ωB97M-V/SMD//B3LYP-D4 gives the aqueous cleavage of the Si-O bond of Si(OH)2-O in the ring Si(OH)2O(SiH2O)2 (a cluster model of strained SiO2) by OH⁻ (3 further explicit waters, etchant at 1 mol/L, associative path) (remark: this method missed its lab check; the change with temperature is unreliable) a Gibbs free energy of activation ΔG‡ at 80 °C for the greatest climb from the reactants or any previously reached minimum of 58.6 kJ/mol and a log10 k (Eyring, per bond, k in s⁻¹, 80 °C, 1 M etchant) of 4.2.
ωB97M-V/SMD//B3LYP-D4 predicts that the attack of OH⁻ on Si(OH)3-CH2CH2SiH3 (a cluster representing SiC or SiCO) with Si–C cleavage in water (associative pathway, 3 additional explicit waters, etchant concentration 1 mol/L) (remark: this method missed its lab check; the change with temperature is unreliable) has a Gibbs free energy of activation ΔG‡ at 80 °C for the greatest climb from the reactants or any previously reached minimum of 146.1 kJ/mol and a log10 k (Eyring, per bond, k in s⁻¹, 80 °C, 1 M etchant) of -8.7.
ωB97M-V/SMD//B3LYP-D4 predicts that solution-phase Ge–H scission by HF (germanium model cluster Ge(GeH3)(OH)2–H, water as solvent) (associative pathway, 3 additional explicit waters, etchant concentration 1 mol/L) (remark: this method missed its lab check; the change with temperature is unreliable; ωB97M-V's barriers for Ge and SiGe are far above those from measured etch rates) has a Gibbs free energy of activation ΔG‡ at 80 °C for the greatest climb from the reactants or any previously reached minimum of 129.8 kJ/mol and a log10 k (Eyring, per bond, k in s⁻¹, 80 °C, 1 M etchant) of -6.3.
ωB97M-V/SMD//B3LYP-D4 gives aqueous-phase Si–N bond cleavage by H2O, aided by F⁻, in the SiN_x model cluster Si(OH)3-N(SiH3)2 (adduct-free direct pathway, 1 M etchant, 3 added explicit waters) (remark: this method missed its lab check; the change with temperature is unreliable; ωB97M-V's Si-N barriers are far below those from measured etch rates) a Gibbs free energy of activation ΔG‡ at 80 °C for the greatest climb from the reactants or any previously reached minimum of 108.2 kJ/mol and a log10 k (Eyring, per bond, k in s⁻¹, 80 °C, 1 M etchant) of -3.1.